product complex of the gas-phase silylation Ni(dmap)2 + Si2H6 → Ni(SiH3)(dmap) + SiH3OCH(CH2N(CH3)2)(CH3), singlet; dmap: 1-dimethylamino-2-propoxide | ωB97X-D3(BJ) (ωB97X-V for some structures) (remark: spin-contaminated) | entropy minus the summed entropies of the isolated reactants, all at 1 bar and 298 K -184.4 J/(mol K)
loss of Br⁻ from FeBr(CO)3 on gas-phase electron attachment to leave neutral Fe(CO)3 | CCSD(T)//ωB97X-D3(BJ) (remark: not checked against measurements; some of this molecule's thresholds have a large triples correction; a ground state's spin is unsure; spin-contaminated) | thermodynamic threshold (T = 0 K) -0.15 eV
Ni2Al3 (space group P-3m1, No. 164), rhenium diffusion by exchange with a vacancy, substitutional on the Ni site, paired with V_Ni | optB86b-vdW on r2SCAN geometries (remark: the same calculation in r2SCAN missed its lab check) | activation energy of diffusion at a fixed vacancy concentration 2.20 eV
reaction Rh(C2H4)2(Cp)* → Rh(C2H4)2* + (Cp)* on Rh(111) precovered with 5.1 O per nm², 1.57 nm² surface supercell | harmonic transition-state theory on rev-vdW-DF2 (remark: this method missed its lab check on clean surfaces' barriers; any barrier to entering the layer is left out; only an estimate, as no saddle converged; may be too fast, as any rise to the separated fragments isn't counted) | log10 of the probability of reaction per impinging gas molecule at 300 °C, provided the layer does not block it -2.1
adsorbed Ta(CH3)3Cl2 on Si-terminated TaSi2(10-12) carrying 6.5 pre-adsorbed I per nm², 1.53 nm² surface supercell | rev-vdW-DF2 (remark: this method missed its lab check on clean surfaces; the surface itself rearranges; an adsorbed state may be short-lived; the search may have missed a lower arrangement of the layer) | ΔE_ads (negative for stable adsorption) -0.46 eV
amorphous HfO2 with 6.7 OH per nm², then with OH replaced by Cl at 5.0 per nm², recoil ejection of HfCl from the surface, simulated at 0 K in a 1.19 nm² cell, one trajectory: HfCl (3 Hf-O and 2 Hf-Cl bonds to the surface, Hf 2.36 Å below the highest atom) kicked as a whole along the outward normal with 13.25 eV | r2SCAN molecular dynamics (remark: may be off, as the trajectory didn't conserve energy well; a learned potential made the glass) | ΔE_pot at 14.8 fs 1.37 eV | ΔE_pot at 32.8 fs 3.95 eV | ΔE_pot at 52.3 fs 6.02 eV | ΔE_pot at 79.23 fs 7.28 eV | ΔE_pot at 115.23 fs 9.34 eV | ΔE_pot at 154.23 fs 9.77 eV
t-KNbO3(001) (space group P4mm) between Ir-terminated IrAl(001) electrodes in short circuit, 16 cation planes thick, ending in NbO2 below and KO above, CsCl-type IrAl strained to fit the film, abrupt single-domain model, polarized toward the top interface, reached by spontaneous reversal from the opposite polarity, planes counted from the interface that the polarization points away from | r2SCAN+rVV10 (remark: not checked against measurements; the electrode is strained by up to 6.1%) | local density of states at the Fermi energy in cation plane 7 0.0012 per eV per cation | local density of states at the Fermi energy in cation plane 8 4.1e-05 per eV per cation | local density of states at the Fermi energy in cation plane 9 0.0033 per eV per cation | local density of states at the Fermi energy in cation plane 10 0.00013 per eV per cation | local density of states at the Fermi energy in cation plane 11 0.013 per eV per cation | local density of states at the Fermi energy in cation plane 12 0.00043 per eV per cation
amorphous CaMgSi2O6, reaction Mg-O + NH3 → Mg-NH2 + H-O of one molecule with one Mg-O bond, at one 2.01 Å bond picked for a low transition state, with the attacked Mg bonded to 4 O, and the leaving O to 1 Si, 2 Mg and 1 Ca at angles of 87°, 113° and 126° to the bond, with the molecule beside it, before it reacts | r2SCAN+rVV10 (remark: a learned potential made the glass; other bonds change too) | Mg–O distance for the scissile bond (attacked to departing atom) 2.06 Å | interatomic distance from the attacked Mg center to the N of the reacting molecule 2.25 Å | distance of the transferred hydrogen atom from the molecule's nitrogen atom 1.02 Å | interatomic distance between the departing O and the migrating H 3.71 Å
O impurity at the coincidence interface of (111)-oriented Cu and (110)-oriented W, 1.11 nm² of interface per solute atom, supercell with 10:8 surface cells, rotation angle 5.3°, in-plane strains in W of -0.3% and -2.3% | r2SCAN (remark: not checked against measurements; an idealized interface, with no sites tried inside the W; the conductor would break within itself first) | free-surface segregation energy from an interstitial site in bulk Cu (negative if bound) (solute on the W fracture surface) -4.31 eV
the gas-phase ligand exchange RhF6 + TiCl4 → RhClF5 + TiCl3F | transition-state theory with Eckart tunneling on ωB97M-V//ωB97X-D3(BJ) (remark: not checked against measurements; in ωB97M-V at 300 °C it's limited by collisions, so only an upper bound; overstated, as the saddle lies below the reactants; the pair may be trapped as a complex) | log10(k∞/cm³ molecule⁻¹ s⁻¹) at 100 °C -9.7 | log10(k∞/cm³ molecule⁻¹ s⁻¹) at 200 °C -9.6 | log10(k∞/cm³ molecule⁻¹ s⁻¹) at 300 °C -9.6 | log10(k∞/cm³ molecule⁻¹ s⁻¹) at 400 °C -9.5
wurtzite AlN with Sr on 4.17% of the cation sites and Ge on 4.17% of the cation sites, stress-free, one quasi-random Al44Sr2Ge2N48 cell, uniform polarization reversal through the layered hexagonal structure | PBEsol (remark: not checked against measurements) | switching barrier Eb 241.5 meV per formula unit | E_reversed − E_initial (dopants fixed in place) 4.9 meV per formula unit | Ps along c (ΔP/2) 131.2 μC cm⁻²
HfZrO4 (space group Pc), N on O's site next to Y on Hf's site, polar orthorhombic phase, Hf and Zr in alternate (001) planes, charge +3, at a 3-fold site of O, C1 symmetry, local vibrational mode: the 2nd highest of 2, mainly a stretch of O-N | r2SCAN | proportion of the vibrational mode's kinetic energy localised on the nitrogen of the defect 0.62 | fractional contribution to the kinetic energy of the mode from one oxygen atom located 1.36 Å from the defect nitrogen 0.28 | fractional contribution to the kinetic energy of the mode from one oxygen atom located 1.34 Å from the defect nitrogen 0.07
a shorted capacitor of wurtzite Al0.75Y0.25N (0001) between Zr-ended ZrN(111) electrodes, 8 cation planes thick, ordered alloy with zigzag chains of the rarer cation, rock-salt ZrN strained to fit the film, abrupt single-domain model | r2SCAN+rVV10 (remark: not checked against measurements; carriers spilled into the film in r2SCAN+rVV10, so barriers and fields reflect a pinned band edge, not the interface) | Pz(mid-film structure) − Pz(layered hexagonal) at zero field 120.7 μC cm⁻² | electric displacement field at the center of the film 125.4 μC cm⁻²
amorphous InGaZnO4 with 6.9 OH per nm², band of the O-H stretch of hydrogen-bonded OH bonded to two Zn (the higher in wavenumber of 2 such; one mode per cell) at the reacting site after the step O-MoO2Cl* + H2O → O-MoO2(OH)* + HCl (earlier: MoO2Cl2 binds at O-H and loses Cl as HCl), 1.2 nm² cell | r2SCAN+rVV10 (remark: such values missed their lab check in r2SCAN+rVV10; one small patch, and a learned potential made the glass; the product may have lower forms) | harmonic frequency 3730 1/cm | harmonic frequency ω of the deuterated analog (D for H) 2717 1/cm
gaseous TiCl3(dmp)⁻, doublet, anion of: trichloro(3-dimethylaminopropyl)titanium | ωB97X-D3(BJ) | highest Hirshfeld-partitioned spin population at a single Cl center 0.03 | Hirshfeld spin population on the 3-dimethylaminopropyl ligand 0.01
the reaction Hf(CH3O)(MeCp)2(CH3)(g) + SiH3Cl(g) → HfSi(s) + 2 cyclo[C(CH2)CHCHCHCH](g) + HCHO(g) + 2 H2(g) + CH4(g) + HCl(g) | rev-vdW-DF2 (remark: this method missed its lab check, putting depositions too far uphill) | electronic energy of reaction 5.66 eV | reaction free energy at 200 °C with each gas at 1 bar 1.95 eV | reaction free energy at 300 °C with each gas at 1 bar 1.29 eV | reaction free energy at 400 °C with each gas at 1 bar 0.62 eV
Ir(111)-(2×2)-O (θ = 1/4, fcc sites), Cl atom (in Cl4Nb; bonded to Nb, and to Ir of the surface; Cl-Nb 2.82 Å, Cl-surface Ir 2.41 Å) of reacted NbCl5 (split into Cl4Nb (on Ir and O) and Cl (on Ir)), areal coverage of 0.98 per square nanometer | r2SCAN ΔSCF on r2SCAN+rVV10 geometries (remark: its lab check passed, but had no case like this; other products may be lower) | EB(Cl 2p3/2) (EF = 0, calibrated to one experimental line) 197.44 eV
SiH2Cl2 adsorbed on GaAs(110), with one OH on each top Ga and one H on each top As, coverage 0.74 per nm², reacted: split into SiOH3Cl (with OH from the surface, unbound) and Cl (on Ga), 1 Si-Cl bond opened | ωB97M-V//r2SCAN+rVV10 (remark: not checked against measurements; the surface is metastable, as it has a lower form; other products may be lower) | E_ads for reactive adsorption from the gas phase (negative if exothermic) -1.72 eV
amorphous In-Zn-O with In:Zn = 1:2, O atom (bonded to 1 In and 3 Zn at 1.91 to 2.12 Å) (the higher in coupling of 2 such), quenched sample no. 7, free of defects | LAK on r2SCAN geometries (remark: such values missed their lab check; a learned potential made the glass) | ¹⁷O quadrupolar coupling constant C_Q 2.81 MHz
Nb/N co-substituted polar orthorhombic ZrO2, Nb at 6.25% of the cation sublattice and N at 3.12% of the anion sublattice, unstressed, one Zr30Nb2O62N2 SQS, uniform polarization inversion, polar → tetragonal → reversed polar | r2SCAN+rVV10 | average relative displacement of anions and cations on polarization reversal 0.566 Å | anion effective charge Z_eff averaged over its displacement -1.97 e
substitutionally Sb-doped MgZnO2 (Pmc21, 6.25% of Mg sites, 1.3×10²¹ cm⁻³), ordered-alloy crystal, periodically repeated neutral dopant, fixed undoped r2SCAN cell, mirror-only (m) site, no spin–orbit coupling | LAK on r2SCAN geometries (remark: not checked against measurements; another form is close in energy, and other methods may prefer it) | doping-induced shift of the lowest level of the split conduction band edge -2.295 eV | unfolding weight of the lowest-energy CBM sublevel 15 % | E(2nd-lowest split CBM level, doped) − E_CBM(undoped) 0.301 eV | unfolded spectral weight of the second-lowest component of the split conduction band minimum 80 %
zinc-blende GaP, platinum at the gallium position, charge -2, spin 1/2, about Cs symmetry, nucleus: P with 3 Ga at 2.31 to 2.32 Å and 1 Pt at 2.33 Å, 2.33 Å from the atom with the most spin | HSE06 (remark: the isotropic part lacks core polarization) | ³¹P A-tensor principal component of least magnitude -5.28 MHz | median-magnitude eigenvalue of A(³¹P) -18.4 MHz | ³¹P HFC Azz (principal value of largest magnitude) -20.2 MHz
bare Si(100), with buckled dimers (p(2×2)), one impact of a neutral 50 eV Ne atom, incident along the normal, aimed at a point 0.1 Å from the highest Si atom, on a line that passes 0.10 Å from Si at the top and 1.82 Å from Si 1.4 Å below the top, slab at 0 K | RPBE on r2SCAN geometries (remark: not checked against measurements; the pseudopotentials make the closest collision's repulsion too low; the slab is thin for this impact; not converged with the k-mesh; one trajectory, not a mean) | net energy change of the relaxed slab plus any departed species at rest, relative to the pristine slab and the free projectile 8.67 eV
rutile (TiO2), iron at the titanium position, total magnetic moment 4 μB for q = +2 and 3 μB for q = +1 | HSE06 (remark: one charge is never the lowest (negative U); the spin is unsure; depends on the cell's size; such values missed their lab check) | effective phonon energy at charge +2, +2/+1 configuration coordinate 29 meV | energy released on relaxing charge state +1 from the equilibrium geometry of charge state +2 to its own 0.98 eV | Huang–Rhys factor S for relaxation in charge state +1 from the geometry of charge state +2 26 | effective phonon energy at charge +1, +2/+1 configuration coordinate 30 meV | luminescence band width at 0 K for capture of an electron by the defect with charge +2 0.51 eV
Cl grain-boundary diffusion in fcc Ag along the Σ5 (310)[001] symmetric tilt boundary | r2SCAN (remark: this method missed its lab check) | Q = E_f + Em along [001] (E_f = 0 if no defect must form) 0.63 eV | Q = E_f + Em along [1-30] (E_f = 0 if no defect must form) 0.86 eV | activation energy difference relative to bulk diffusion, along the easiest direction -0.52 eV | activation energy in the easiest direction minus the bulk value, plus the segregation energy -1.17 eV
4H-SiC (space group P63mc), C on Si's site next to a vacancy of Si, on the hexagonal site of Si and the quasi-cubic site of Si, net spin 2 μB at charge -2 and 1 μB at charge -3 | HISS (remark: the spin is unsure; such barriers missed their lab check, and real ones can be far lower) | electron capture barrier Eb (classical, CCD, initial charge state q = -2) 0.01 eV | Marcus barrier for electron capture in charge state -2 0.01 eV
Al(C2H5)3 adsorption on NiAl(110) terminated by both Al and Ni, bearing 3.0 preadsorbed ethylcyclopentadienyl ligands per nm², 1.64 nm² surface supercell | rev-vdW-DF2 (remark: this method missed its lab check on clean surfaces; it may split as it lands; the clean surface's cell may differ in width; it binds differently on the clean surface) | ΔE_ads relative to the clean surface (positive = weaker adsorption) 0.08 eV
β-Si3N4, silver interstitial, charge 0, spin 1/2, about C3h symmetry, nucleus: Si with 4 N at 1.73 to 1.74 Å, 6.05 Å from the atom with the most spin, mean of 6 alike | r2SCAN on HSE06 geometries | local spin population from Voronoi analysis 0.001 electrons
H-doped cubic SrTiO3 (Pm-3m) with 4.17% of the O sites substituted (2.1×10²¹ cm⁻³), periodically repeated neutral dopants, lattice constants fixed at the undoped r2SCAN values, no SOC | HSE06 on r2SCAN geometries (remark: not checked against measurements) | doping-induced valence band edge shift (aligned at the host cores) -0.112 eV | Bloch spectral weight of the VB edge 80 % | H contribution to the valence band maximum 0.0 % | change in CBM energy due to doping, with the host atom cores as reference 0.109 eV | Bloch character retained by the conduction band edge 99 % | H character at the bottom of the conduction band 0.0 %
amorphous In-Zn oxide (In:Zn = 5:1), In atom (neighbours O at 2.14, 2.15, 2.16 and 2.26 Å; H at 1.79 Å; nearest metal Zn at 3.04 Å; 1.79 Å from the defect) at an O vacancy holding one H (charge +1; as H on metal; the missing O was bonded to 4 In; nearest metals In at 2.0 Å, In at 2.4 Å, In at 2.4 Å, In at 2.9 Å and In at 3.4 Å) | r2SCAN (remark: not checked against measurements; a learned potential made the glass; without the cell's charged background, about 0.2 eV higher per unit of positive charge; with the core hole its sign may differ) | ΔEB(In 1s, initial state) with respect to the pristine-film In average 0.38 eV | In 1s BE shift (initial state only, same atom, defective minus pristine) 0.40 eV
amorphous In-Zn oxide (In:Zn = 2:1), In atom (bonded to 6 O at 2.10 to 2.28 Å), defect-free, quenched sample 5 | r2SCAN with semicore states (remark: such values missed their lab check, which had only other elements; a learned potential made the glass) | ¹¹⁵In C_Q -158 MHz
amorphous indium gallium zinc oxide with an atomic ratio of In:Ga:Zn = 1:1:2, Zn atom (neighbours O at 1.86, 1.98 and 2.02 Å; H at 1.63 Å; nearest metal Ga at 2.90 Å; 1.63 Å from the defect) at interstitial H (charge -1; as H on metal; nearest metals Zn at 1.6 Å, In at 1.9 Å, Ga at 2.5 Å, Ga at 3.0 Å and Ga at 3.4 Å) | HSE06 on r2SCAN geometries (remark: such values missed their lab check; a learned potential made the glass; usually not the lowest form at this charge; includes a lasting rearrangement of the glass; the sign means little, as η is near 1) | zinc-67 quadrupolar coupling C_Q 18.9 MHz | electric field gradient asymmetry parameter 0.89